{"formula": "HfZr₂Ga₂", "sg": "No. 127", "case": "tin incorporated on the gallium sublattice (Sn_Ga), on 1 of 12 sublattice sites", "xc": "HSE", "density of states within about 0.4 eV of the Fermi level [states/eV per atom]": 0.786}
{"formula": "Nb₄WC₂N₃", "sg": "No. 156", "xc": "HSE", "density of states within about 0.4 eV of the Fermi level [states/eV per atom]": 0.232, "shear modulus (Hill average) [GPa]": 210.6, "Young's modulus (Hill average) [GPa]": 522.3, "elastic constant C11 [GPa]": 621.3, "elastic constant C12 [GPa]": 208.3, "elastic constant C13 [GPa]": 140.4}
{"formula": "Nb₈N", "sg": "No. 136", "case": "carbon incorporated on the nitrogen sublattice (C_N), on 1 of 4 sublattice sites", "xc": "GGA-PBEsol", "density of states within about 0.4 eV of the Fermi level [states/eV per atom]": 0.913}
{"formula": "ZrTiMo2Si4", "sg": "Pmm2", "case": "Ta substituting for Zr, 1 in 4", "xc": "optB88-vdW", "density of states within about 0.4 eV of the Fermi level [states/eV per atom]": 0.677}